{"formula": "MoTaSSe3", "sg": "#156", "case": "neutral missing selenium atom (site 2 of 3), pure-element reservoirs, 24-atom supercell", "xc": "rev-vdW-DF2", "remark": "doubtful: it includes the strain energy of another functional's geometry", "formation energy [eV]": 3.08}